First-principles data

[r2SCAN molecular dynamics] hydroxylated monoclinic HfO2(-111), with 2.3 terminal OH, 2.3 bridging OH and 2.3 H2O per nm², recoil ejection of OH from the surface, 8.088 eV center-of-mass recoil of OH along the outward normal, with its O atom 0.56 Å below the highest atom and 1 O-Hf bond to the substrate, cell area 1.31 nm², T = 0 K, one trajectory (remark: the fragment may still share charge with the slab where its flight was stopped): magnetic moment within the OH's atomic spheres (at 50.29 fs) = 0.00 μB, magnetic moment within the OH's atomic spheres (at 59.24 fs) = 0.00 μB, magnetic moment within the OH's atomic spheres (at 70.11 fs) = 0.26 μB, magnetic moment within the OH's atomic spheres (at 81.09 fs) = 0.30 μB